Simulation summary

Within DFT-r2SCAN, HfZr2VN4 (Cm) (+1.5% uniaxial strain along [100]) is found to have an average volume per atom of 11.4 Å^3/atom. Al2Pt2Co (Imm2, orthorhombic) (with the lattice vectors of CoAg2Al2) was studied in DFT-r2SCAN, where its largest local magnetic moment (spin contribution) equals 1.669 μB. Within DFT-r2SCAN, V7Ge (Pm-3, cubic) is found to have a unit-cell edge length a of 4.740 Å, a theoretical density of 6.691 g/cm3 and a mean nearest-neighbour distance of 2.398 Å. Within r2SCAN+rVV10, Ni3Pt4Os (I4/mmm, tetragonal) is found to have an electronic density of states near the Fermi level (within about 0.2 eV) of 1.228 states/eV per atom, a spin polarization near the Fermi level of -53.78 % and a largest local magnetic moment (spin contribution) of 0.932 μB.